Simulation summary

CsCl-type cobalt aluminide was studied in DFT (r2SCAN), where its density of states within about 0.2 eV of the Fermi level equals 0.355 states/eV per atom and its mean Fermi velocity equals 3.293 10⁵ m/s.

LaPd2Ga2 (I4/mmm) was studied in revPBE, where its density of states within about 0.2 eV of the Fermi level equals 0.801 states/eV per atom.

Ru3Rh (P-6m2) was studied in DFT (r2SCAN), where its density of states within about 0.2 eV of the Fermi level equals 0.817 states/eV per atom and its mean Fermi velocity equals 5.571 10⁵ m/s.

Al2NbRu3 (P4/mmm) was studied in vdW-DF-cx, where its density of states within about 0.2 eV of the Fermi level equals 0.396 states/eV per atom.

Within DFT (PBEsol), NaCl-type lanthanum monosulfide is found to have a density of states within about 0.2 eV of the Fermi level of 0.550 states/eV per atom, a mean Fermi velocity of 7.179 10⁵ m/s, a Drude plasma energy (mean over directions) of 5.877 eV and a resistivity times mean free path, ρλ (mean over directions) of 10.93 10⁻¹⁶ Ω m².

Ni2AgSn (Fm-3m) was studied in DFT (PBE), where its density of states within about 0.2 eV of the Fermi level equals 0.549 states/eV per atom and its mean Fermi velocity equals 6.310 10⁵ m/s.

Within DFT (PBEsol), rock salt zirconium carbide (Fm-3m) (+2.25% [110]/[001] shear strain) is found to have a density of states within about 0.2 eV of the Fermi level of 0.153 states/eV per atom, a mean Fermi velocity of 5.388 10⁵ m/s, a Drude plasma energy (mean over directions) of 3.193 eV, a resistivity times mean free path, ρλ (mean over directions) of 31.34 10⁻¹⁶ Ω m², an energy relative to the unstrained cell of 3.140 meV/atom and a shear stress of 3.543 GPa.

AgAl3 (P-3m1) was studied in DFT (PBE), where its density of states within about 0.2 eV of the Fermi level equals 0.331 states/eV per atom and its mean Fermi velocity equals 10.84 10⁵ m/s.